r2SCAN on HSE06 geometries run on wurtzite gallium mononitride (space group P63mc, no. 186), Ga-site B, charge +1, spin 1/2, about C3v symmetry, nucleus: Ga with 4 N at 1.95 Å, 4.35 Å from the atom with the most spin, mean of 6 alike (remark: the isotropic part lacks core polarization; in a test radical the isotropic part was over 25% off the all-electron value) finished: ⁶⁹Ga isotropic hyperfine coupling = -8.07 MHz, Ga-69 dipolar hyperfine constant A_dip (A∥ = A_iso + 2A_dip) = 0.88 MHz